Simulation summary

Within HSE06 hybrid DFT, interstitial H near the interface of pseudomorphic Si0.75Ge0.25 on Si(001) (6.8 Å into the Si from interface 1, bonded to 2 Si at charge +1, bonded to 1 Si at charge -1) (remark: one site in one model; a metastable level; this method missed its lab check; includes rebonding) is found to have an ε_vert(-1→0) − E_VBM(Si0.75Ge0.25) of 0.06 eV, an ionic relaxation energy in charge state 0 after a vertical transition from charge state -1 of 0.31 eV and an offset ΔQ of the potential energy minima in the configuration coordinate diagram, 0/-1 of 5.7 amu^½ Å.
Within HSE06 on r²SCAN+rVV10 geometries, substitutionally doped 2H-WSe2 (P63/mmc, As on Se, site fraction 6.25%, N_As = 2.0×10²¹ cm⁻³) (layered bulk, neutral dopants in a periodic supercell, undoped r2SCAN+rVV10 lattice parameters, without SOC) (remark: this method missed its lab check) is found to have a computed Δ(EC − EV) on doping for the host-like band edges of -0.241 eV.
the gas-phase protolysis Pt(MeCp)(CH3)3 + HCl → Pt(MeCp)(CH3)2Cl + CH4 was studied in ωB97X-D3(BJ), where its relative entropy ΔS of the singlet TS in step 1 of 2 at 298 K and 1 bar (separated reactants as zero) equals -164.5 J/(mol K) and its change in zero-point energy from the free reactants to the transition state of step 1 of 2 on the singlet surface equals 4.3 kJ/mol.
the aqueous equilibrium [Si(OH)4] + C3H6O3 ⇌ [Si(C3H5O3)(OH)3] + H2O (ligand, in any protonation state: L-lactate) was studied in ωB97M-V/C-PCM//B3LYP-D4 with no outer waters (remark: not checked against measurements, and ωB97M-V/SMD's mean absolute error on binding constants is 8.1 log units), where its decadic logarithm of Keq at 25 °C equals -2.1.
Within r2SCAN meta-GGA, a N interstitial in Ga1 N1 (q = +3) is found to have a Bader charge of one N atom 0.0 Å from the defect center of -0.08 e, a Bader charge of one N atom 1.1 Å from the defect center of -0.25 e, a Bader charge of one Ga atom 2.3 Å from the defect center of 1.61 e, a q_Bader(Ga) averaged over 2 atoms 2.5 Å from the defect center of 1.55 e, a q_Bader(N) averaged over 4 atoms 2.7 Å from the defect center of -1.56 e and a q_Bader(Ga) averaged over 2 atoms 3.0 Å from the defect center of 1.64 e.
La on Ga's site in α-Ga2O3 [R-3c] (in the growth that favours it most, with chemical potentials relative to the elements of -4.66 eV for La and -0.17 eV for Ga) was studied in r²SCAN with HSE06 band edges (remark: not checked against measurements), where its formation energy E_f of the defect with charge +2 for a Fermi level at the top of the valence band equals 2.12 eV, its formation energy E_f of the defect with charge 0 for a Fermi level at the top of the valence band equals 2.95 eV and its formation energy for EF in the middle of the band gap equals 2.95 eV.
Within PBE0-D3(BJ)//ωB97X-D3(BJ), gaseous MoCl(OEt)⁻ (sextet, anion of: chloro(ethoxo)molybdenum) is found to have an electronic energy difference E(quartet) − E(sextet) of 0.63 eV.
The reaction O-H* + Hf(MeCp)2Me(OMe) → O-Hf(MeCp)2(OMe)* + CH4 (first ligand exchange) on hydroxylated monoclinic HfO2(-111) with 2.3×10¹⁴ cm⁻² terminal and 2.3×10¹⁴ cm⁻² bridging OH groups (lateral cell area of 1.31 nm²) was studied in r²SCAN+rVV10 (remark: other bonds change too), where its TS distance between the H and C atoms that become bonded equals 1.46 Å, its TS distance between the Hf and O atoms that become bonded equals 2.10 Å, its d(O–H) at the TS (bond cleaved) equals 1.14 Å, its d(Hf–C) at the TS (bond cleaved) equals 2.64 Å and its lower bound on the imaginary frequency of the transition state equals 920 1/cm.
Within r²SCAN+rVV10, SiHMe3 adsorbed on bare NiSi(010), in the setting Pnma, whose b is the shortest axis (coverage 0.89 per nm², intact) (remark: the thin slab distorts; the surface is metastable, as it has a lower form) is found to have a closest bonding distance of adsorbate H to surface Ni of 1.63 Å, a largest Si-H bond length change, adsorbed minus free molecule of 0.061 Å and a largest Si-C bond length change, adsorbed minus free molecule of -0.010 Å.
Within transition-state theory on rev-vdW-DF2//r²SCAN+rVV10, the reaction [C2H3O2]* + Hf(NMe2)4 → NMe2* + [C2H3O2]Hf(NMe2)3* (Hf(NMe2)4 = tetrakis(dimethylamido)hafnium) at a full inhibitor layer of acetic acid (bound by AcOH → C2H3O2* + ½ H2; 5.6 per nm²), less one molecule per cell, on clean TiN(100) surface (surface cell area 1.78 nm², p = 10 Pa) (remark: not checked against measurements; with estimated vibrations) is found to have a common logarithm of the rate coefficient for the reverse process (per second) at 250 °C of 10.1.
the reaction CH3N* → CH3* + N* on Mo/N-terminated β-Mo2N(001) was studied in RPBE//rev-vdW-DF2 (remark: not checked against measurements), where its surface reaction energy ΔE, each adsorbate in its own cell equals -0.20 eV.
La,Nb-codoped polar orthorhombic ZrO2 (Pca2₁) with 3.12% La and 3.12% Nb on the cation sites (cell and ions relaxed to zero stress, single Zr30LaNbO64 SQS cell, single-domain state, 1 along the long axis, 3 along P measured from the fluorite phase) was studied in HSE06 hybrid DFT (remark: not checked against measurements), where its piezoelectric strain coefficient d33 equals -1.9 pm/V, its piezoelectric strain coefficient d31 equals -6.4 pm/V, its piezoelectric strain coefficient d32 equals -2.2 pm/V, its piezoelectric strain coefficient d15 equals -4.8 pm/V, its piezoelectric strain coefficient d24 equals 8.0 pm/V and its clamped-film piezoelectric coefficient d33,f along c equals -4.10 pm/V.
A Si atom (in C3H9Si; bonded to 3 C, and to N of the surface) of the adsorbed product of the step N-H* + SiMe3(NMe2) → N-SiMe3* + HNMe2 on α-cristobalite SiO2(101) with 4.9 NH2 per nm² (coverage 0.61 per nm²) was studied in r²SCAN on r²SCAN+rVV10 geometries (remark: one of several forms of this termination; the surface is metastable, as it has a lower form; the product may have lower forms), where its ground-state Bader charge of Si equals 2.88 e, its Si Bader charge (core-hole state, incl. hole charge) equals 2.17 e and its core-hole-induced increase in the adsorbate's Bader electron count (overestimates CT) equals 0.28.
Within r2SCAN meta-GGA, brittle cleavage on a (111) plane containing an interstitial fluorine layer in Al [Fm-3m, #225] (fluorine sheet concentration 3.63/nm², equivalent to 1 in every 4 primitive planar cells, neutral supercell, split at an interlayer distance of 2.30 Å and then relaxed, F on the exposed face) is found to have a partial charge on fluorine from Bader analysis of -0.87 e, a minimum F-Al distance of 1.678 Å and a F height above the topmost host atom of 1.68 Å.
A Zn atom (neighbours O at 1.94, 1.96, 1.99 and 2.11 Å; nearest metal Zn at 2.89 Å; 3.43 Å from the defect) at interstitial H (charge 0; as H on metal; nearest metals Zn at 1.7 Å, Zn at 1.7 Å, Ga at 2.9 Å, Zn at 3.0 Å and Zn at 3.1 Å) in amorphous GaZnO_x (Ga/Zn = 1/5) was studied in HSE06 on r²SCAN geometries (remark: a learned potential made the glass; the structure isn't a minimum in HSE06; the isotropic part lacks core polarization; this form is never the stable one in HSE06), where its Fermi contact term a_iso for ⁶⁷Zn equals -9.8 MHz, its smallest-magnitude principal value of the ⁶⁷Zn hyperfine tensor equals -8.8 MHz, its intermediate-magnitude principal value of the ⁶⁷Zn hyperfine tensor equals -9.4 MHz and its principal value of A(⁶⁷Zn) with the largest magnitude equals -11.1 MHz.
e + ZrH2Cl2 → Cl + ZrH2Cl+ + 2e (dissociative ionization, gas phase) was studied in PBE0-D3(BJ)//ωB97X-D3(BJ) (remark: not checked against measurements), where its 0 K thermochemical limit for the reaction equals 12.65 eV.